Simulation summary

- surface reaction CH3CH_ads → CH2CH_ads + H_ads on single-crystal Mo(111): RPBE//rev-vdW-DF2 activation barrier from the adsorbed reactant 0.36 eV
- the gas-phase dissociation AuMe(PH3) → AuMe + PH3: ωB97M-V//ωB97X-D3(BJ) (remark: not checked against measurements) bond dissociation energy at 0 K 1.45 eV
- amorphous oxide with a metal composition of In:Ga:Zn = 1:1:2, O atom (bonded to 1 In, 1 Ga and 2 Zn at 1.89 to 2.15 Å), defect-free, melt-quenched sample 5: HSE06 on r2SCAN geometries (remark: such values missed their lab check; a learned potential made the glass) quadrupole coupling C_Q of ¹⁷O -3.12 MHz
- an adatom of B on free-standing monolayer 2H-MoS2: r2SCAN+rVV10 (remark: the same atoms are lower as another defect; not checked against measurements) formation energy when neutral (from α-B) 3.47 eV
- non-crystalline Ta2O5 with 4.7 surface OH groups per square nanometer, reaction O-H* + MoO2Cl2 → O-MoOCl2(OH)* at a full inhibitor layer of acetic acid (bound by AcOH + OH* → C2H3O2* + H2O; 3.9 per nm²), less one molecule per cell,, 1.27 nm² surface unit cell: HSE06-D3(BJ)//r2SCAN+rVV10 (remark: not checked against measurements; from a constrained structure, not a true saddle; one patch of a glass that a learned potential made; the slab has a lower form) transition-state energy (relative to the separated reactants) -0.34 eV, activation barrier (from the adsorbed state) 1.58 eV, shift of the transition-state energy by the inhibitor (inhibited less uninhibited surface, each at its best site) 1.41 eV
- hydroxylated α-Al2O3(0001) (15.3 bridging OH/nm²), ordered monolayer of the aminosilane C14H16F17NSi (O-H* + R-SiMe2(NMe2) → O-SiMe2R* + HNMe2, R = 1H,1H,2H,2H-perfluorodecyl): rev-vdW-DF2 (remark: not checked against measurements; a small difference, which magnifies errors) reaction energy per added molecule (on going from 2.04 to 2.56 per nm², negative if favourable) -0.7 eV, reaction energy per added molecule (on going from 2.56 to 3.41 per nm², negative if favourable) 6.2 eV
- a-InGaZnO4 cooled at a rate of 3 × 10¹² K/s, O atom (neighbours Ga at 1.88 Å (which has 4 O), Ga at 2.00 Å (3 O), Zn at 2.08 Å (4 O), Zn at 2.30 Å (4 O); 2.47 Å from the defect) at an O vacancy (charge 0; the missing O was bonded to 2 Ga and 2 Zn; nearest metals Ga at 1.5 Å, Zn at 1.8 Å, Zn at 1.9 Å, Ga at 2.4 Å and Zn at 3.5 Å): LAK ΔSCF on r2SCAN geometries (remark: not checked against measurements; a learned potential made the glass) core-level O 1s binding-energy shift (relative to its element's mean in the defect-free film) 0.27 eV
- polar orthorhombic (Pca21) ZrO2 with La on 6.25% of the cation sites, compensating vacancies on 1.56% of the O sites and uncompensated vacancies on 1.56% of the O sites, stress-free, one quasi-random Zr30La2O62 cell, single domain, axis 1 the long one and 3 along the polarization as counted from fluorite: PBEsol (remark: not checked against measurements; the gap is narrow, which makes responses unsure) piezoelectric constant d33 -3.5 pm/V, piezoelectric constant d31 -1.7 pm/V, piezoelectric constant d32 -3.7 pm/V, piezoelectric constant d15 -3.7 pm/V, piezoelectric constant d24 9.2 pm/V, piezoelectric constant d33,f of a clamped film (along c) -5.35 pm/V
- the gas-phase dissociative ionization e⁻ + SiF3(acac) → SiF2(acac) + F⁺ + 2 e⁻, acac: acetylacetonato: ωB97M-V//ωB97X-D3(BJ) (remark: not checked against measurements) thermochemical threshold energy at 0 K 22.51 eV
- niobium monoxide [Pm-3m], DFT-r2SCAN optimised crystal structure: r2SCAN+SOC + Boltzmann transport with a constant mean free path (remark: not checked against measurements) transverse orbital magnetoresistance Δρ/ρ (averaged over three axes, with field times mean free path at 100 T nm) 1.1 %, transverse orbital magnetoresistance Δρ/ρ (averaged over three axes, with field times mean free path at 1000 T nm) 32 %, longitudinal orbital magnetoresistance Δρ/ρ (averaged over three axes, with field times mean free path at 100 T nm) 0.65 %, longitudinal orbital magnetoresistance Δρ/ρ (averaged over three axes, with field times mean free path at 1000 T nm) 19 %
- O2 on am-HfO2 with a surface OH concentration of 6.7×10¹⁴ cm⁻², molecular adsorption, coverage 0.84 nm⁻²: r2SCAN+rVV10 (remark: not checked against measurements; one small patch, and a learned potential made the glass) adsorption energy (negative if bound) -0.28 eV
- interfacial B at coincident W(001)/TiN(001), solute replacing W, d = 1.9 Å from the interface plane, solute density 1/0.80 nm⁻², coincidence cell 8:9, twist 45°, ε(TiN) = -0.2%, -0.2%: r2SCAN (remark: not checked against measurements; an idealized interface, with no sites tried inside the TiN) segregation energy from an interstitial site in bulk W (negative if bound) -3.24 eV